We ran r2SCAN+U on NaFe(SO4)F·2H2O(100) in #11 (terminated by 2 H, with Na beneath) and found that its local magnetic moment of the topmost Fe atoms is 3.42 μ_B.
When Cs2NaCrF6(01-12) in #166 (Cs-terminated, with F beneath) is calculated with r2SCAN+U, the local magnetic moment of the topmost Cr atoms is 2.40 μ_B.
We ran r2SCAN+U on MnSnVF6(10-12) in #163 (terminated by 2 F, with 2 F and MnV beneath) and found that its local magnetic moment of the topmost V atoms is 2.22 μ_B and its local magnetic moment of the topmost Mn atoms is 4.11 μ_B.
When LuWO4(010) in #13 (terminated by 2 O, with Lu beneath) is calculated with r2SCAN+U, the local magnetic moment of the topmost W atoms is 0.37 μ_B.
When perovskite gadolinium orthogallate(100) (terminated by 2 O, with Gd beneath) is calculated with r2SCAN, the local magnetic moment of the topmost Gd atoms is 6.84 μ_B.
We ran r2SCAN on CsCl-type YbPd(110) (YbPd-terminated, with YbPd beneath) and found that its local magnetic moment of the topmost Yb atoms is 0.22 μ_B.
We ran r2SCAN on the (100) surface of Mn5Ga2B2 in Cmce (ending in Ga over 2 Mn) and found that its local magnetic moment of the topmost Mn atoms is 3.03 μ_B.
We ran r2SCAN+U on SrCo(SeO4)2(10-14) in #148 (O-terminated, with O and O beneath) and found that its local magnetic moment of the topmost Co atoms is 2.58 μ_B.